Simulation summary

Within rev-vdW-DF2, MoVSeTe3 (space group P3m1, #156) is found to have an electronic DOS in a window of about ±0.2 eV centered on the Fermi energy of 0.347 states/eV per atom, a DOS spin polarization near EF of -43.24 % and a largest local magnetic moment (spin contribution) of 0.803 μB.

Within DFT-PBEsol, BiSbTe3 (space group R3m, #160) (at a pressure of 8 GPa) is found to have an electronic DOS in a window of about ±0.2 eV centered on the Fermi energy of 0.469 states/eV per atom.

Within DFT (LDA), ordered W0.25Mo0.75N (space group P-3m1, #164) is found to have an electronic DOS in a window of about ±0.2 eV centered on the Fermi energy of 0.432 states/eV per atom.

Within DFT-PBE, HfTa2C2Si (space group P-3m1, #164) is found to have an electronic DOS in a window of about ±0.2 eV centered on the Fermi energy of 0.594 states/eV per atom.

Within PBE+D3(BJ), Ta2PdS6 (space group C2/m, #12) (ε_[010] = +1.5%, uniaxial) is found to have an electronic DOS in a window of about ±0.2 eV centered on the Fermi energy of 0.117 states/eV per atom, a strain energy of 2.179 meV per atom and an applied uniaxial stress (σ > 0 for tension) of 2.604 GPa.

Fe2LuSi2 (space group I4/mmm) was studied in rev-vdW-DF2, where its electronic DOS in a window of about ±0.2 eV centered on the Fermi energy equals 0.920 states/eV per atom.

ZnB4Sn (space group Pmmm) (at 4 GPa) was studied in PW91, where its electronic DOS in a window of about ±0.2 eV centered on the Fermi energy equals 0.187 states/eV per atom.

AuAg2Sn2 (space group Aea2, #41) was studied in PBEsol+SOC, where its electronic DOS in a window of about ±0.2 eV centered on the Fermi energy equals 0.309 states/eV per atom.

MnPdCoNi5 (space group Pmm2, #25) was studied in DFT-PBEsol, where its electronic DOS in a window of about ±0.2 eV centered on the Fermi energy equals 1.371 states/eV per atom, its DOS spin polarization near EF equals -35.35 % and its largest local magnetic moment (spin contribution) equals 3.022 μB.

Within DFT (r2SCAN), WHfO4 (space group Cmmm, #65) (keeping the WTiO4 lattice) is found to have an electronic DOS in a window of about ±0.2 eV centered on the Fermi energy of 0.550 states/eV per atom.

Within DFT-PBE, Pd3Zn3SnGe (space group Pm, #6) is found to have an electronic DOS in a window of about ±0.2 eV centered on the Fermi energy of 0.279 states/eV per atom.

Within PW91, L12 ZrAl3 (space group Pm-3m, #221) is found to have an electronic DOS in a window of about ±0.2 eV centered on the Fermi energy of 0.458 states/eV per atom.

Within DFT-PBEsol, LiLaBi2 (space group P4/nmm, #129) (ε_[110] = -0.75%, uniaxial) (remark: doubtful) is found to have an electronic DOS in a window of about ±0.2 eV centered on the Fermi energy of 0.305 states/eV per atom and a strain energy of 0.189 meV per atom.

SnSb7 (space group R3m, #160) (ε_[11-20] = -0.5%, uniaxial) was studied in DFT-PBE, where its electronic DOS in a window of about ±0.2 eV centered on the Fermi energy equals 0.328 states/eV per atom, its strain energy equals 0.086 meV per atom and its applied uniaxial stress (σ > 0 for tension) equals -0.276 GPa.

Within DFT (LDA), TiTaW2 (space group Pmmm, #47) is found to have an electronic DOS in a window of about ±0.2 eV centered on the Fermi energy of 1.153 states/eV per atom and a ⟨vF⟩ of 4.832 10⁵ m/s.

Within DFT-PBEsol, PdNi2 (space group C2/c) (+1.6% biaxial strain in the (010) plane, other dimensions held) is found to have an electronic DOS in a window of about ±0.2 eV centered on the Fermi energy of 1.663 states/eV per atom, a DOS spin polarization near EF of -81.44 %, a largest local magnetic moment (spin contribution) of 0.797 μB, a strain energy of 8.557 meV per atom and a ⟨σ∥⟩ (tension positive) of 7.451 GPa.